Within PBEsol + transition-state theory with r²SCAN vibrations, YSi in Cmcm, #63 (0.2 at.% excess Y) (remark: the same calculation in r2SCAN missed its lab check on diffusion in compounds; a lower path may exist) is found to have an Ea(Y, ∥ c, 300 °C) for net transport, non-tracer of 2.41 eV, a lg D of Y parallel to c at 100 °C, mass-transport diffusivity rather than tracer diffusivity, D in cm² s⁻¹ of -35.7, a lg D of Y parallel to c at 300 °C, mass-transport diffusivity rather than tracer diffusivity, D in cm² s⁻¹ of -24.4 and a lg D of Y parallel to c at 400 °C, mass-transport diffusivity rather than tracer diffusivity, D in cm² s⁻¹ of -21.2.